First-principles data

the attack of H3PO4(aq) that breaks the Si–N bond of Si(NH2)F2-N(SiH3)2 (a cluster representing silicon nitride) (3 further explicit waters, etchant at 1 mol/L, associative path) was studied in PBE0-D3(BJ)/SMD//B3LYP-D4 (remark: this method missed its lab check; ωB97M-V's Si-N barriers are far below those from measured etch rates), where its effective activation Gibbs energy at 25 °C (maximum rise above the lowest preceding minimum, reactants included) equals 37.6 kJ mol⁻¹ and its per-bond log10 TST rate (rate in s⁻¹) for 1 M etchant at T = 25 °C equals 6.2.